Formula & Space group & Method & Excess of the least direct gap over the band gap by DD-r2SCANH [eV] \\
\hline
tetragonal AlInSb2 & P-4m2, no. 115 & DD-r2SCANH with spin-orbit coupling & 0.02 \\
orthorhombic PdSr2O3 & Immm, no. 71 & DD-r2SCANH with spin-orbit coupling & 0.30 \\
PdSe2I6 & P-1 & DD-r2SCANH with spin-orbit coupling & 0.03 \\
monoclinic GaMgAgSe3 & Cm, no. 8 & DD-r2SCANH with spin-orbit coupling & 0.05 \\
cubic Li2O & Fm-3m, no. 225 & DD-r2SCANH & 0.53 \\
tetragonal Ga2MgSiAs4 & I-42m, no. 121 & DD-r2SCANH with spin-orbit coupling & 0.00 \\
perovskite BiSrO3 & - & DD-r2SCANH with spin-orbit coupling & 0.80 \\
hexagonal Sc2O2S & P6_3/mmc, no. 194 & DD-r2SCANH & 0.64 \\
monoclinic Ba3Si4P6 & P2_1/m, no. 11 & DD-r2SCANH with spin-orbit coupling & 0.00 \\
calcite-type AlBO3 & R-3c & DD-r2SCANH & 0.11 \\
orthorhombic Ba2Sb2O7 & Imma, no. 74 & DD-r2SCANH with spin-orbit coupling & 0.35 \\
spinel Ga2CdO4 & - & DD-r2SCANH with spin-orbit coupling & 0.08 \\
orthorhombic POBr3 & Pnma, no. 62 & DD-r2SCANH with spin-orbit coupling & 0.02 \\
cubic WMgSrBaO6 & F-43m, no. 216 & DD-r2SCANH with spin-orbit coupling & 0.07 \\
monoclinic Sb2C4O5F12 & C2/c, no. 15 & DD-r2SCANH with spin-orbit coupling & 0.03 \\
calcite-type ScBO3 & - & DD-r2SCANH & 0.00 \\